Simulation summary

Crystal & Case & Theory & Remark & Result \\
\hline
Si-doped monoclinic ZrO2 (P21/c) with 3.12% of cation sites doped and uncompensated O vacancies on 1.56% of O sites & stress-free, one quasi-random Zr31SiO63 cell & DFT (LDA) & not checked against measurements & minimum pseudocubic lattice parameter 5.077 Å; intermediate axis length of the pseudocubic unit cell 5.155 Å; length of the longest pseudocubic cell edge 5.248 Å \\
reaction MoH2Cp2* → MoH2(cyclo[CCHCHCHCH])(Cp)* + H* on Mo(110) precovered with 11.4 H per nm² & 1.75 nm² cell & harmonic transition-state theory on RPBE//rev-vdW-DF2 & the barrier may be far too high, as the path may not begin at the reactant's lowest pose; may be too fast, as any rise to the separated fragments isn't counted & log10 of the reactive sticking probability at 300 °C, assuming no blocking by the layer -1.3 \\